Simulation summary

| Compound | Symmetry | Method | Energy relative to the composition-weighted average of In₃GaAl₂N₆ and In₃GaSc₂N₆ in their Cm forms [meV/atom] |
|---|---|---|---|
| AlScGaIn₃N₆ | Cm | r2SCAN | 16.23 |